Simulation summary

trigonal Zn$_2$Cu$_2$Ca$_3$P$_4$ (space group P-3m1), neutral point defect v$_\text{Ca}$ (next to 6 Cu and 6 P), 33-atom supercell, referenced to the pure elements
functional: PET-MAD-S 1.6 (machine-learned potential)
defect formation energy: 3.85 eV

MnRh5In4 (space group P4/mmm), (101) surface, 9.3 Å film
functional: HSE
density of states within about 0.2 eV of the Fermi level: 0.247 states/eV per atom
spin polarisation near the Fermi level: 3.01 %
largest spin moment on one atom: 4.313 μB

cubic vanadium (space group Im-3m), (11-20)-oriented surface, 10.7 Å thin film
functional: r²SCAN
mean distance to the nearest neighbour: 2.496 Å
distance between the film's outermost nuclei: 8.146 Å
shortest distance between two atoms: 2.477 Å

trigonal Al$_5$GaP$_2$As$_4$ (space group P3m1), neutral point defect v$_\text{Al}$ (site 2 of 5), 48-atom supercell, referenced to the pure elements
functional: DFT-LDA
remark: doubtful: it includes the strain energy of another functional's geometry
defect formation energy: 4.14 eV